Calculated properties

reaction Ru(cymene)(tmm)* → Ru(tmm)* + cymene* on Ru(0001) precovered with 7.5 NH per nm², 1.59 nm² cell, cymene: p-cymene, tmm: trimethylenemethane by optB88-vdW//rev-vdW-DF2 (remark: the same calculation in rev-vdW-DF2 missed its lab check on clean surfaces' barriers; the layer has a lower arrangement that the search missed; the path may rise further; only an estimate, as no saddle converged) -> forward activation barrier from the adsorbed reactant 0.75 eV, apparent activation energy relative to the gas-phase reactant -0.46 eV
reaction Rh(acac)3* → Rh(CH3C(O)CHC(CH2)O)(acac)2* + H* on Rh(211) predosed with 0.6 CH3 per nm², 1.78 nm² cell, acac: acetylacetonate by RPBE//rev-vdW-DF2 -> forward activation barrier from the adsorbed reactant 1.30 eV, difference in gas-referenced transition-state energy between the covered and clean surfaces (covered − clean) 0.04 eV
reaction Ir(MeCp)(cod)* → Ir(cyclo[C(CH2)CHCHCHCH])(cod)* + H* on Ir(211) precovered with 7.7 CO per nm², 1.82 nm² cell, cod: 1,5-cyclooctadiene by r2SCAN+rVV10//rev-vdW-DF2 (remark: the same calculation in rev-vdW-DF2 missed its lab check on clean surfaces' barriers) -> forward activation barrier from the adsorbed reactant 0.56 eV